Calculated properties

## calcium gadolinium oxide Ca2GdO3 (space group P-3m1)
PBEsol results
remark: not the ground state
electronic DOS in a window of about ±0.2 eV centered on the Fermi energy: 0.329 states/eV per atom
spin polarization ratio near the Fermi energy: -54.79 %
shear modulus (VRH average): 83.95 GPa
Hill-averaged Young's modulus: 206.2 GPa
stiffness matrix element C11: 231.7 GPa
stiffness matrix element C12: 64.76 GPa